Calculated properties

When Pd2AgSn (space group Fm-3m) is calculated with r²SCAN, the bulk modulus is 144 GPa.
When WNi4P16 (space group C2/c) is calculated with r²SCAN, the bulk modulus is 139 GPa.